Task: estimate the GGA-PBEsol result for Al at the Si position (site 5 of 7) in 21R-SiC (x_Al = 14.3%).
Answer: cell length a 3.087 Å, c-axis length 53.91 Å, doped-site bond distance d_avg, averaged over the 4 nearest neighbours 1.994 Å and ΔV_atom/V_atom 2.319 %

Task: estimate the GGA-PBEsol result for CsCuCl2Br (Cmcm).
Answer: cell length a 7.229 Å, unit-cell edge length b 12.42 Å, c-axis length 6.004 Å, D_calc 4.278 g/cm³, mean nearest-neighbor separation 2.665 Å and minimum interatomic distance 2.382 Å

Q: What does r²SCAN give for Zn at the Ga position in In5GaAs6 (P-4m2) (1 out of 4)?
A: The cell length a is 4.286 Å, the c-axis length is 17.95 Å, the doped-site bond distance d_avg, averaged over the 4 nearest neighbours is 2.497 Å and the ΔV_atom/V_atom is -0.156 %.

Task: estimate the r²SCAN result for Cl at the Se position (next to 2 Hg and 2 Zn) in Cd2Hg3ZnSe6 (Cm) (x_Cl = 16.7%).
Answer: cell length a 24.17 Å, unit-cell edge length b 4.290 Å, doped-site bond distance d_avg, averaged over the 4 nearest neighbours 3.051 Å and ΔV_atom/V_atom 8.961 %

Q: What does GGA-PBE give for Se at the S position in α-MnS (Fm-3m) (1 out of 16) (remark: not the ground state)?
A: The cell length a is 5.121 Å, the doped-site bond distance d_avg, averaged over the 6 nearest neighbours is 2.630 Å and the ΔV_atom/V_atom is 0.963 %.

Q: What does GGA-PBE give for Pt3CuAl4 (R3)?
A: The cell length a is 6.906 Å and the c-axis length is 8.486 Å.

Q: What does GGA-PBEsol give for O substituting for N (next to 3 Mg and 2 Sn) in MgSnN2 (P-6m2) (1 in 16)?
A: The cell length a is 3.700 Å, the c-axis length is 4.404 Å, the doped-site bond distance d_avg, averaged over the 5 nearest neighbours is 2.209 Å and the ΔV_atom/V_atom is 1.016 %.

Task: estimate the GGA-PBE result for Sr (Fm-3m).
Answer: cell length a 6.027 Å, D_calc 2.658 g/cm³, mean nearest-neighbor separation 4.262 Å and mean Sr–neighbor distance (12 nearest neighbors) 4.262 Å
In the lab, it shows a = 6.085 Å (α, cF4) and a density of 2.6 g/cm³ (α, 300 K).